First-principles data

According to DFT (r2SCAN), Mo3NiGe3Si (R3) has a volume of 14.5 Å3/atom.
According to r2SCAN+rVV10, Bi6ThTcO8(NO3)8 (No. 8) has a volume of 12.8 Å3/atom.
At the DFT (r2SCAN) level, potassium niobium oxide (No. 99) shows a ρ of 4.60 g/cm3, an E_compound − E_competing phases of -63 meV per atom and an E_coh per atom of 5.94 eV atom⁻¹. Measurements on KNbO3 (rhombic, Amm2) find a density of 4.64 g/cm³.
According to derived from HSE06, and from the study of doping limits (r2SCAN, against HSE06's band edges), LiZn6Al17Te32 (P-4) has an energy span from the hole-doping limit to the electron-doping limit of 0.70 eV.
According to DFT (r2SCAN), Cd8Be3O11 (No. 9) has a ρ of 6.48 g/cm3, an E_compound − E_competing phases of 110 meV per atom and an E_coh per atom of 3.94 eV atom⁻¹.
According to DFT (r2SCAN), WRe2N (No. 156) has a computed bandgap energy of 0.00 eV.
According to DFT-PBEsol, Hf3NbC4 (No. 194) has a shear modulus of elasticity of 194 GPa and a Young's modulus E of 468 GPa.
According to hybrid DFT (HSE06), beryllium silicon nitride (No. 55) has a computed Eg^dir of 6.77 eV.